## C17H16BrNO3S (space group P-1, triclinic)
r2SCAN+rVV10 results
electron density-of-states effective mass: 12 m_0
effective conduction band density of states (300 K): 1e+21 per cm³
energy separation to the next conduction band: 0.14 eV
hole effective mass: 11 m_0
DOS effective mass m*_DOS (holes): 8.1 m_0
effective density of states for holes at T = 300 K: 5.8e+20 per cm³

## Na2MgFeF7 (space group Imma, orthorhombic)
r2SCAN+U results
electron density-of-states effective mass: 38 m_0
effective conduction band density of states (300 K): 5.9e+21 per cm³
energy separation to the next conduction band of the same spin: 0.08 eV
DOS effective mass m*_DOS (holes): 37 m_0
effective density of states for holes at T = 300 K: 5.6e+21 per cm³
VB1–VB2 splitting in the spin channel of the VBM: 0.00 eV

## Sr3Cr2ZrO9 (space group C2)
r2SCAN+U results
electron density-of-states effective mass: 17 m_0
effective conduction band density of states (300 K): 1.8e+21 per cm³
energy separation to the next conduction band of the same spin: 0.01 eV
hole effective mass: 4.5 m_0
DOS effective mass m*_DOS (holes): 8.9 m_0
effective density of states for holes at T = 300 K: 6.6e+20 per cm³

## K3Sr2NpO6 (space group C2/m, monoclinic)
r2SCAN results
electron density-of-states effective mass: 8.3 m_0
effective conduction band density of states (300 K): 6e+20 per cm³
energy separation to the next conduction band of the same spin: 0.00 eV
energy offset to the CBM of the other spin channel: 0.48 eV
hole effective mass: 28 m_0
DOS effective mass m*_DOS (holes): 11 m_0

## Na2UHfN4 (space group P2/m, monoclinic)
r2SCAN results
electron density-of-states effective mass: 2.7 m_0
effective conduction band density of states (300 K): 1.1e+20 per cm³
energy separation to the next conduction band: 0.45 eV
hole effective mass: 1.1 m_0
DOS effective mass m*_DOS (holes): 1.4 m_0
effective density of states for holes at T = 300 K: 4e+19 per cm³

## ordered TlI0.25Br0.75 (space group Cmmm, orthorhombic)
r2SCAN+rVV10 results
electron density-of-states effective mass: 0.51 m_0
effective conduction band density of states (300 K): 9e+18 per cm³
energy separation to the next conduction band: 0.23 eV
hole effective mass: 0.40 m_0
DOS effective mass m*_DOS (holes): 0.53 m_0
effective density of states for holes at T = 300 K: 9.7e+18 per cm³

## Rb2Tl2CdBr6 (space group C2/m, monoclinic)
r2SCAN+rVV10 results
electron density-of-states effective mass: 1.9 m_0
effective conduction band density of states (300 K): 6.7e+19 per cm³
energy separation to the next conduction band: 0.75 eV
hole effective mass: 1.0 m_0
DOS effective mass m*_DOS (holes): 1.6 m_0
effective density of states for holes at T = 300 K: 5.2e+19 per cm³

## CsSb(PO4)2 (space group R-3, rhombohedral)
r2SCAN results
electron density-of-states effective mass: 1.1 m_0
effective conduction band density of states (300 K): 2.9e+19 per cm³
energy separation to the next conduction band: 3.04 eV
hole effective mass: 3.8 m_0
DOS effective mass m*_DOS (holes): 7.1 m_0
effective density of states for holes at T = 300 K: 4.8e+20 per cm³